Simulation summary

Ni4GeSi3 (space group R3) / PBEsol / density 7.045 g/cm³ / mean distance to the nearest neighbour 2.360 Å / lattice constant a 6.363 Å / lattice constant c 7.899 Å / mean distance from the Ni site to its 13 nearest neighbours 2.588 Å
rock-salt lead(II) telluride, +0.5% biaxial strain in the (001) plane / PBE / energy relative to the unstrained cell 0.565 meV/atom / mean in-plane stress, positive in tension 0.546 GPa
CaAl2C2 (space group P-3m1, trigonal) / PBEsol / energy of formation -0.26 eV/atom
NiZn3 (space group P4/mmm), on the lattice of NiCu3 / LDA / density of states within about 0.2 eV of the Fermi level 0.374 states/eV per atom
CuAg3O2 (space group R-3m) / PET-OMAD-S (machine-learned potential) / energy of mixing from Cu2O and Ag2O in the Pn-3m structure -21.69 meV/atom
NaAlGa (space group P4/nmm, tetragonal), on the lattice of NaAlSi / LDA+SOC / density of states within about 0.2 eV of the Fermi level 0.383 states/eV per atom
YB6 (space group Pm-3m) / PBEsol / lattice constant a 4.077 Å / density 3.767 g/cm³ / mean distance to the nearest neighbour 1.817 Å; vs measured: a = 4.102 Å (polycrystal), density = 3.71 g/cm³ (nominal MB6, borothermal reduction, pycnometry)
InB2N2P (space group I-4m2, tetragonal) / PBEsol / density 5.070 g/cm³ / mean distance to the nearest neighbour 1.818 Å / lattice constant a 3.041 Å / lattice constant c 13.84 Å / mean distance from the In site to its 4 nearest neighbours 2.131 Å
SrZn2Ge2 (space group I4/mmm) / SevenNet-l3i5 (machine-learned potential) / volume 21.1 Å³/atom
zircon-type lutetium vanadate / LDA / mean electron mass 1.01 m_e
Ba3Al3SiGe2H3 (space group R3, rhombohedral) / PBE+D3(BJ) (remark: doubtful: it includes the strain energy of another functional's geometry) / energy of mixing from BaAlGeH and BaAlSiH in the P3m1 structure -0.100 meV/atom
TiVCN (space group P3m1, trigonal) / PBEsol / volume 9.1 Å³/atom